formula  symmetry  theory  remark  formation energy [eV per atom]
tantalum chromium carbide TaCrC2  P-6m2  DFT (PBE)  -  -0.12
tantalum vanadium selenide TaVSe5  Cmmm  LAK  doubtful: it includes the strain energy of another functional's geometry  -0.19
niobium vanadium carbide NbVC  P3m1  DFT (PBE)  -  -0.48
ordered Si3.5Ge1.5C2  Imm2  DFT (PBE)  doubtful: it includes the strain energy of another functional's geometry  0.27